Calculated properties

Q: What does PET-MAD-S 1.6 (machine-learned potential) give for Pb5SnS5Se [Pm] (+2% uniaxial strain along [100])?
A: The cell volume per atom is 27.4 Å³/atom.